{"compound": "hydroxylated monoclinic ZrO2(-111), with 4.5 bridging OH per nm²", "system": "reaction Ru(acac)2(CO)2 → RuC12H14O6* (in which its C bonds to the surface's O; Ru(acac)2(CO)2 = bis(acetylacetonato)dicarbonylruthenium), 1.33 nm² cell", "method": "r2SCAN+rVV10", "newly formed C-O bond length in the product [Å]": 1.38}
{"compound": "HfO₂(1̄11) (monoclinic, hydroxylated, terminal OH 2.3/nm², bridging OH 2.3/nm²)", "system": "reaction Ru(dmbd)(CO)3 → RuC9H10O3* (in which the surface's O-H bond parts; Ru(dmbd)(CO)3 = tricarbonyl(2,3-dimethylbutadiene)ruthenium), lateral cell area: 1.31 nm²", "method": "r2SCAN+rVV10", "newly formed C-O bond length in the product [Å]": 1.33}